| Crystal | Space group | Case | Method | Remark | Result |
|---|---|---|---|---|---|
| Si | - | Hᵢ, charge 0, spin 1/2, about D3d symmetry, nucleus: Si with 4 Si at 2.36 Å, 6.64 Å from the atom with the most spin, mean of 2 alike | PBEsol on HSE06 geometries | this charge is never the stable one; probably depends on the cell's size; the isotropic part lacks core polarization | isotropic ²⁹Si hyperfine coupling a -9.82 MHz; axial ²⁹Si hyperfine coupling b (A∥ = a + 2b) -0.04 MHz |
| alpha-Al2O3 | R-3c | Hf on Al's site, charge 0, spin 1/2, about C3 symmetry | HSE06 hybrid DFT | - | net spin on all the Al atoms 0.05 electrons; net spin on all the Hf atoms 0.62 electrons; net spin on all the O atoms 0.33 electrons |
| the gas-phase dissociative ionization e⁻ + SnEtCl2 → SnCl2⁺ + C2H5 + 2 e⁻ | - | - | CCSD(T)//ωB97X-D3(BJ) | not checked against measurements | thermochemical threshold energy at 0 K 10.86 eV |
| a-InGaZnO₄ (cooling rate 3 K/ps) | - | H atom (neighbours In at 2.02 Å (which has 5 O), Ga at 2.13 Å (5 O); nearest O at 2.24 and 2.34 Å) with the most spin in its sphere at interstitial H (charge 0; as H on metal; nearest metals In at 2.0 Å, Ga at 2.1 Å, Ga at 2.7 Å, Ga at 2.7 Å and In at 2.8 Å) | HSE06 on r²SCAN geometries | a learned potential made the glass; the structure isn't a minimum in HSE06; this form is never the stable one in HSE06 | net s spin on the atom (in its PAW sphere) 0.294 electrons |
| CH₂CHCHO(ads) → CHCHCHO(ads) + H(ads) on the Cu(111) surface | - | - | harmonic transition-state theory on rev-vdW-DF2 | this method missed its lab check on barriers | log10 of the forward rate constant in s⁻¹ (200 °C) 1.3; log10 of the forward rate constant in s⁻¹ (300 °C) 3.4; log10 of the forward rate constant in s⁻¹ (400 °C) 4.9; log10 of the backward rate constant in s⁻¹ (300 °C, per site at unit coverages) 7.0; log10 of the reaction probability per collision from the gas (300 °C) -7.6 |
| F⁻-induced Si–Si bond scission in the silicon model cluster SiH₂(SiH₃)–SiH₃ in water | - | 1 M etchant, 3 more waters treated explicitly, associative channel | PBE0-D3(BJ)/SMD//B3LYP-D4 | this method missed its lab check | Gibbs energy of the reactant complex relative to the separated reactants (25 °C) 35.3 kJ/mol; Gibbs energy of the first transition state relative to the separated reactants (Si-F forms, 25 °C) 71.8 kJ/mol; Gibbs energy of the first intermediate relative to the separated reactants (adduct, 25 °C) 64.0 kJ/mol; Gibbs energy of the second intermediate relative to the separated reactants (with the bond broken and a new group on the center, 25 °C) 103.8 kJ/mol; Gibbs energy of the third transition state relative to the separated reactants (Si-O forms and H transfer, 25 °C) 105.5 kJ/mol; Gibbs energy of the product complex relative to the separated reactants (25 °C) -5.2 kJ/mol |
| amorphous In-Ga mixed oxide with a molar In-to-Ga ratio of 1:1 | - | O atom (bonded to 2 In and 1 Ga; 3.17 Å from the defect) at interstitial H (charge +1; as a hydroxyl; nearest metals In at 2.6 Å, Ga at 2.8 Å, In at 2.8 Å, Ga at 3.0 Å and Ga at 3.0 Å) | HSE06 on r²SCAN geometries | such values missed their lab check; a learned potential made the glass | quadrupole coupling C_Q of ¹⁷O 4.58 MHz |
| initially bare Ru(0001), after adsorbing 4.0 F per nm² | - | reaction 1/2 F2(g) → F(surface), 0.76 nm² cell | rev-vdW-DF2//r²SCAN+rVV10 | r2SCAN+rVV10 missed its lab check | mean reaction energy (from zero up to this coverage) -3.09 eV; mean reaction energy (from 1.3 per nm² up to this coverage) -3.09 eV |